DFT-PBEsol gives an atomic N adsorbate on the (111)-oriented surface of Rh in Fm$\bar{3}$m, cubic (stepped (332) slab, no reconstruction, step type: B (close-packed, triangular microfacet), terrace width: 12.3 Å, coverage: 1 N per 8.0 Å of step, site: step, bonded neighbors: 2 edge Rh) a height relative to the unrelaxed step edge of 0.97 Å, a lateral distance from the unrelaxed step edge (positive towards the lower terrace) of 0.45 Å and a minimum N-Rh distance of 1.79 Å.
DFT-PBEsol predicts that the palladium impurity atom on the (110) facet of Mo in Im$\bar{3}$m, cubic ((5 4 $\bar{1}$) vicinal slab, no reconstruction, steps ∥ [1$\bar{1}$1], terraces 11.5 Å across, 1 step-bound Pd adatom/8.1 Å of step) has a height relative to the unrelaxed step edge of -0.19 Å, a lateral distance from the unrelaxed step edge (positive towards the lower terrace) of 2.43 Å and a minimum Pd-Mo distance of 2.56 Å.
DFT-PBEsol predicts that an atomic C adsorbate on the (100)-oriented surface of TiN in Fm$\bar{3}$m, cubic (unreconstructed vicinal (501) surface, steps along [010], 10.5 Å terraces, one C per 8.4 Å of step, C at the step bonded to 1 step-edge N and 1 step-edge Ti) has a height relative to the unrelaxed step edge of 0.49 Å, a lateral distance from the unrelaxed step edge (positive towards the lower terrace) of 0.17 Å and a minimum C-N distance of 1.25 Å.
DFT-PBEsol gives an atomic H adsorbate on the (111)-oriented surface of Co in Fm$\bar{3}$m, cubic (unreconstructed vicinal (332), close-packed B-type steps (triangular microfacet), terrace width 11.3 Å, one H per 7.3 Å of step length, H in an fcc site at the step, bound to 2 step-edge and 1 terrace Co) a height relative to the unrelaxed step edge of 0.94 Å, a lateral distance from the unrelaxed step edge (positive towards the lower terrace) of -0.67 Å and a minimum H-Co distance of 1.72 Å.